Simulation summary

| formula | symmetry | method | bulk modulus [GPa] |
|---|---|---|---|
| Bi1 In1 Pd1 | P63mc, hexagonal | HSE06 | 67 |